First-principles data

Within r2SCAN+rVV10, the reaction CHO2* → H* + CO2 at a full inhibitor layer of HCOOH (bound by HCOOH → CHO2* + ½ H2; 7.4 per nm²) on bare W(110) (1.48 nm² cell) is found to have a net Bader charge of the reacting C atom at the TS of 1.57 e and a net Bader charge of the reacting H atom at the TS of -0.18 e.